Calculated properties

| formula | system | theory | remark | IP [eV] |
|---|---|---|---|---|
| ReWS2Se2 | two-dimensional crystal | revPBE | doubtful | 3.90 |
| Hf2S3Se | sheet | HSE06@PBE | - | 6.41 |